First-principles data

Within HSE06 on r2SCAN+rVV10 geometries, a free-standing (112) film of 8 cation layers cut from tetragonal (P42/nmc) ZrO2 (indexed on a 3.6 × 3.6 × 5.2 Å cell, with 1 × (O added as a peroxide) on each face per 37 Å² cell) (remark: not checked against measurements; the k-mesh can miss a band edge) is found to have an Eea relative to the bulk conduction-band edge (mean of both sides) of 2.47 eV. a freestanding (101)-oriented Hf0.5Zr0.5O2 thin film 8 cation layers thick, cut from the ferroelectric orthorhombic Pca2_1 phase (polar axis c, Hf and Zr in alternate planes, with 1 × (O replaced by N on the positive face and O replaced by F on the negative face) per 37 Å² cell) was studied in r2SCAN+rVV10 (remark: not checked against measurements; the k-mesh can miss a band edge), where its electron affinity (EA) based on the bulk conduction band edge, on the face with positive polarisation charge equals 2.31 eV and its electron affinity χ of the negatively poled surface, referenced to the bulk conduction band minimum equals 2.93 eV. a freestanding (110)-oriented HfO2 thin film 16 cation layers thick, cut from the ferroelectric orthorhombic Pca2_1 phase (polar axis c, bare) was studied in r2SCAN+rVV10 (remark: not checked against measurements; the k-mesh can miss a band edge), where its Eea relative to the bulk conduction-band edge (mean of both sides) equals 1.23 eV.